r2SCAN+rVV10 predicts that Rb2LaThS4 (#10) has a n(Rb 4p) per atom summed over filled states of 6.0, an EF-referenced center of mass of the occupied Rb 4p partial DOS of -12.74 eV, a n(La 5d) per atom summed over filled states of 1.9, a n(La 4f) per atom summed over filled states of 0.2, an EF-referenced center of mass of the occupied La 4f partial DOS of -3.65 eV and a n(Th 6d) per atom summed over filled states of 2.4.

r2SCAN+rVV10 predicts that C9H9ClO3 (#4) has a n(C 2p) per atom summed over filled states of 2.6, a C 2p-band center vs. VBM (occupied states) of -5.42 eV, a n(H 1s) per atom summed over filled states of 0.6, a H 1s-band center vs. VBM (occupied states) of -6.01 eV, a n(O 2p) per atom summed over filled states of 4.4 and an O 2p-band center vs. VBM (occupied states) of -5.14 eV.

r2SCAN predicts that Ca2AuGa3Al4 (#115) has a n(Au 5d) per atom summed over filled states of 9.6, an EF-referenced center of mass of the occupied Au 5d partial DOS of -5.55 eV, a n(Ga 4s) per atom summed over filled states of 1.1, an EF-referenced center of mass of the occupied Ga 4s partial DOS of -7.05 eV, a n(Ga 4p) per atom summed over filled states of 2.7 and an EF-referenced center of mass of the occupied Ga 4p partial DOS of -3.21 eV.

r2SCAN+rVV10 gives C8H12Cl4N4Sn (#14) a n(N 2p) per atom summed over filled states of 3.6, a N 2p-band center vs. VBM (occupied states) of -5.80 eV, a n(H 1s) per atom summed over filled states of 0.6, a H 1s-band center vs. VBM (occupied states) of -5.90 eV, a n(Cl 3p) per atom summed over filled states of 5.3 and a Cl 3p-band center vs. VBM (occupied states) of -2.53 eV.

r2SCAN gives Sr6Al2Bi (#71) a n(Al 3p) per atom summed over filled states of 3.2, an EF-referenced center of mass of the occupied Al 3p partial DOS of -1.06 eV, a n(Bi 6s) per atom summed over filled states of 1.9, an EF-referenced center of mass of the occupied Bi 6s partial DOS of -10.62 eV, a n(Bi 6p) per atom summed over filled states of 4.8 and an EF-referenced center of mass of the occupied Bi 6p partial DOS of -2.10 eV.

r2SCAN gives CrRhPt2 (#139) a n(Cr 3d) per atom summed over filled states of 4.9, an EF-referenced center of mass of the occupied Cr 3d partial DOS of -2.02 eV, a n(Rh 4d) per atom summed over filled states of 8.3, an EF-referenced center of mass of the occupied Rh 4d partial DOS of -2.64 eV, a n(Pt 5d) per atom summed over filled states of 8.9 and an EF-referenced center of mass of the occupied Pt 5d partial DOS of -3.85 eV.

r2SCAN gives Bi6ZnO7(PO4)2 (#5) a n(P 3p) per atom summed over filled states of 1.0, a P 3p-band center vs. VBM (occupied states) of -4.92 eV, a n(O 2p) per atom summed over filled states of 5.0 and an O 2p-band center vs. VBM (occupied states) of -2.61 eV.

r2SCAN+rVV10 predicts that Y6PtGe2Se3 (C2/m) has a n(Y 4d) per atom summed over filled states of 2.0, an EF-referenced center of mass of the occupied Y 4d partial DOS of -2.93 eV, a n(Pt 5d) per atom summed over filled states of 9.0, an EF-referenced center of mass of the occupied Pt 5d partial DOS of -3.60 eV, a n(Ge 4s) per atom summed over filled states of 1.4 and an EF-referenced center of mass of the occupied Ge 4s partial DOS of -8.16 eV.

r2SCAN predicts that Rb3Cu8Se6 (#12) has a n(Rb 4p) per atom summed over filled states of 6.0, an EF-referenced center of mass of the occupied Rb 4p partial DOS of -11.88 eV, a n(Cu 3d) per atom summed over filled states of 9.8, an EF-referenced center of mass of the occupied Cu 3d partial DOS of -2.38 eV, a n(Se 4p) per atom summed over filled states of 5.0 and an EF-referenced center of mass of the occupied Se 4p partial DOS of -3.51 eV.

r2SCAN gives MgFeGa (P4/nmm) a n(Fe 3d) per atom summed over filled states of 6.8, an EF-referenced center of mass of the occupied Fe 3d partial DOS of -2.53 eV, a n(Ga 4s) per atom summed over filled states of 1.5, an EF-referenced center of mass of the occupied Ga 4s partial DOS of -6.71 eV, a n(Ga 4p) per atom summed over filled states of 3.1 and an EF-referenced center of mass of the occupied Ga 4p partial DOS of -2.72 eV.

r2SCAN predicts that Ca2NiRhSn4 (#38) has a n(Sn 5p) per atom summed over filled states of 3.0 and an EF-referenced center of mass of the occupied Sn 5p partial DOS of -3.13 eV.

r2SCAN predicts that PdAuZn5 (#123) has a n(Pd 4d) per atom summed over filled states of 9.6, an EF-referenced center of mass of the occupied Pd 4d partial DOS of -3.64 eV, a n(Au 5d) per atom summed over filled states of 9.8, an EF-referenced center of mass of the occupied Au 5d partial DOS of -5.25 eV, a n(Zn 3d) per atom summed over filled states of 10 and an EF-referenced center of mass of the occupied Zn 3d partial DOS of -7.71 eV.

r2SCAN gives La2Pt5B (#107) a n(La 5d) per atom summed over filled states of 2.0, an EF-referenced center of mass of the occupied La 5d partial DOS of -3.56 eV, a n(La 4f) per atom summed over filled states of 0.2, an EF-referenced center of mass of the occupied La 4f partial DOS of -2.70 eV, a n(Pt 5d) per atom summed over filled states of 8.9 and an EF-referenced center of mass of the occupied Pt 5d partial DOS of -3.43 eV.

r2SCAN+U predicts that CaNpVO6 (#14) has a n(O 2p) per atom summed over filled states of 4.7 and an O 2p-band center vs. VBM (occupied states) of -3.11 eV.

r2SCAN gives Bi4O4Se3 (Amm2) a n(Se 4p) per atom summed over filled states of 4.5 and a Se 4p-band center vs. VBM (occupied states) of -2.49 eV.

r2SCAN+rVV10 predicts that Rb3NdBi2Se6 (#12) has a n(Se 4p) per atom summed over filled states of 4.8 and a Se 4p-band center vs. VBM (occupied states) of -1.39 eV.

r2SCAN gives zircon-type YbAsO4 a n(As 4p) per atom summed over filled states of 1.2, an As 4p-band center vs. VBM (occupied states) of -4.80 eV, a n(O 2p) per atom summed over filled states of 4.9 and an O 2p-band center vs. VBM (occupied states) of -2.40 eV.

r2SCAN+rVV10 gives HgIn2Se3S (#1) a n(Hg 5d) per atom summed over filled states of 10, a Hg 5d-band center vs. VBM (occupied states) of -6.29 eV, a n(In 5s) per atom summed over filled states of 1.0, an In 5s-band center vs. VBM (occupied states) of -5.93 eV, a n(In 5p) per atom summed over filled states of 1.6 and a n(Se 4p) per atom summed over filled states of 4.6.

r2SCAN predicts that Na4LaCe3S8 (#166) has a n(La 5d) per atom summed over filled states of 1.7, a n(La 4f) per atom summed over filled states of 0.2, a La 4f-band center vs. VBM (occupied states) of -2.58 eV, a n(Ce 5d) per atom summed over filled states of 1.7, a n(Ce 4f) per atom summed over filled states of 1.2 and a Ce 4f-band center vs. VBM (occupied states) of -0.32 eV.

r2SCAN predicts that BiZrO4 (#65) has a n(Bi 6s) per atom summed over filled states of 1.4, an EF-referenced center of mass of the occupied Bi 6s partial DOS of -8.99 eV, a n(Bi 6p) per atom summed over filled states of 1.1, an EF-referenced center of mass of the occupied Bi 6p partial DOS of -5.35 eV, a n(Zr 4d) per atom summed over filled states of 1.7 and an EF-referenced center of mass of the occupied Zr 4d partial DOS of -4.39 eV.

r2SCAN+U predicts that BaCo2O4 (Pmmn) has a n(Ba 5p) per atom summed over filled states of 5.8, a Ba 5p-band center vs. VBM (occupied states) of -11.65 eV, a n(Co 3d) per atom summed over filled states of 7.2, a Co 3d-band center vs. VBM (occupied states) of -1.97 eV, a n(O 2p) per atom summed over filled states of 5.1 and an O 2p-band center vs. VBM (occupied states) of -3.14 eV.

r2SCAN predicts that La2AuO2 (#139) has a n(O 2p) per atom summed over filled states of 4.7 and an EF-referenced center of mass of the occupied O 2p partial DOS of -4.86 eV.

r2SCAN+rVV10 predicts that Cs3SbO4 (#62) has a n(Cs 5p) per atom summed over filled states of 5.9, a Cs 5p-band center vs. VBM (occupied states) of -6.65 eV, a n(Sb 5s) per atom summed over filled states of 0.7, a Sb 5s-band center vs. VBM (occupied states) of -6.04 eV, a n(Sb 5p) per atom summed over filled states of 1.2 and a Sb 5p-band center vs. VBM (occupied states) of -2.62 eV.

r2SCAN predicts that TiPt2Zn (#59) has a n(Ti 3d) per atom summed over filled states of 2.9, an EF-referenced center of mass of the occupied Ti 3d partial DOS of -2.73 eV, a n(Pt 5d) per atom summed over filled states of 9.0, an EF-referenced center of mass of the occupied Pt 5d partial DOS of -4.01 eV, a n(Zn 3d) per atom summed over filled states of 10 and an EF-referenced center of mass of the occupied Zn 3d partial DOS of -7.72 eV.

r2SCAN gives HfCo4Ru (#216) a n(Hf 5d) per atom summed over filled states of 3.2, an EF-referenced center of mass of the occupied Hf 5d partial DOS of -2.95 eV, a n(Co 3d) per atom summed over filled states of 7.7, an EF-referenced center of mass of the occupied Co 3d partial DOS of -2.97 eV, a n(Ru 4d) per atom summed over filled states of 7.4 and an EF-referenced center of mass of the occupied Ru 4d partial DOS of -2.54 eV.

r2SCAN gives Cs2NiFe(CN)6 (#225) a n(Cs 5p) per atom summed over filled states of 6.0, a Cs 5p-band center vs. VBM (occupied states) of -7.70 eV, a n(Ni 3d) per atom summed over filled states of 8.2, a Ni 3d-band center vs. VBM (occupied states) of -1.87 eV, a n(Fe 3d) per atom summed over filled states of 6.8 and a Fe 3d-band center vs. VBM (occupied states) of -1.45 eV.

r2SCAN predicts that YPdCu4 (#216) has a n(Y 4d) per atom summed over filled states of 2.4, an EF-referenced center of mass of the occupied Y 4d partial DOS of -2.83 eV, a n(Pd 4d) per atom summed over filled states of 9.4, an EF-referenced center of mass of the occupied Pd 4d partial DOS of -2.77 eV, a n(Cu 3d) per atom summed over filled states of 9.7 and an EF-referenced center of mass of the occupied Cu 3d partial DOS of -3.19 eV.

r2SCAN predicts that Fr3ZnF6 (#225) has a n(Zn 3d) per atom summed over filled states of 9.7, an EF-referenced center of mass of the occupied Zn 3d partial DOS of -4.46 eV, a n(F 2p) per atom summed over filled states of 5.7 and an EF-referenced center of mass of the occupied F 2p partial DOS of -1.91 eV.

r2SCAN predicts that Pd3Cu2Ga (Cmmm) has a n(Ga 4p) per atom summed over filled states of 2.2 and an EF-referenced center of mass of the occupied Ga 4p partial DOS of -4.27 eV.

r2SCAN+rVV10 gives Ba2GaSbAs (#11) a n(Ba 5p) per atom summed over filled states of 6.0, an EF-referenced center of mass of the occupied Ba 5p partial DOS of -13.92 eV, a n(Ga 4s) per atom summed over filled states of 1.3, an EF-referenced center of mass of the occupied Ga 4s partial DOS of -6.95 eV, a n(Ga 4p) per atom summed over filled states of 2.4 and a n(Sb 5s) per atom summed over filled states of 1.6.

r2SCAN predicts that La2Al3Ge4 (#64) has a n(Ge 4s) per atom summed over filled states of 1.3, an EF-referenced center of mass of the occupied Ge 4s partial DOS of -8.72 eV, a n(Ge 4p) per atom summed over filled states of 2.8 and an EF-referenced center of mass of the occupied Ge 4p partial DOS of -3.16 eV.

r2SCAN predicts that Au8InGe2 (#12) has a n(Au 5d) per atom summed over filled states of 9.7, an EF-referenced center of mass of the occupied Au 5d partial DOS of -4.64 eV, a n(In 5s) per atom summed over filled states of 1.3, an EF-referenced center of mass of the occupied In 5s partial DOS of -6.17 eV, a n(In 5p) per atom summed over filled states of 2.3 and an EF-referenced center of mass of the occupied In 5p partial DOS of -4.41 eV.